Simulation summary

CHGNet 0.3.0 (machine-learned potential) gives ScIn2GaN4 (P3m1) a volume of 15 Å³ per atom.